α-cristobalite SiO2(101) slab bearing 4.9 single silanols (≡Si-OH) per square nanometer of surface, band of the O-H stretch of hydrogen-bonded OH bonded to Si (the lower in wavenumber of 2 such; one mode per cell) at the reacting site after the step Hf-O-H* + ZnEt2 → Hf-O-ZnEt* + C2H6 (earlier: HfCl4 binds at O-H and loses Cl as HCl, then H2O replaces the grafted group's Cl with OH, releasing HCl (three times)), simulation cell of 1.6 nm²; r²SCAN+rVV10 (remark: such values missed their lab check in r2SCAN+rVV10; the product may have lower forms; rough for a hydrogen-bonded group); Morse estimate of the anharmonic vibrational wave number: 2589 cm⁻¹
AlN(10-10) passivated with one OH group on every outermost Al and one H atom on every outermost N, band of the O-H stretch of weakly hydrogen-bonded OH bonded to Al (3 modes per cell) at the reacting site before the step O-H* + Hf(NMe2)4 → O-Hf(NMe2)3* + HNMe2, simulation cell of 0.9 nm²; r²SCAN+rVV10 (remark: rough for a hydrogen-bonded group); Morse estimate of the anharmonic vibrational wave number: 3559 cm⁻¹
amorphous Si3N4 with surface NH2 (4.3 nm⁻²) and NH (4.3 nm⁻²), band of the symmetric N-H stretch of weakly hydrogen-bonded NH2 bonded to Si (one mode per cell) at the reacting site after the step N-H* + SiMe3(NMe2) → N-SiMe3* + HNMe2, simulation cell of 1.2 nm²; r²SCAN+rVV10 (remark: such values missed their lab check in r2SCAN+rVV10; one small patch, and a learned potential made the glass; the product may have lower forms; rough for a hydrogen-bonded group); Morse estimate of the anharmonic vibrational wave number: 3256 cm⁻¹